Computed values

| compound | space group | method | computed lowest direct bandgap [eV] |
|---|---|---|---|
| AgTaWS₄ | Cmcm | hybrid DFT (HSE06) | 1.04 |
| AlSiCN | Pmc2₁ | hybrid DFT (HSE06) | 3.94 |